Simulation summary

a neutral C atom interacting with a neutral K atom in vacuum (lowest electronic state found, head-on collision, by centre-of-mass energy) was studied in scalar-relativistic Hartree-Fock (remark: not checked against measurements), where its distance of closest approach (at 1000 eV) equals 0.3181 Å and its distance of closest approach (at 3000 eV) equals 0.1886 Å.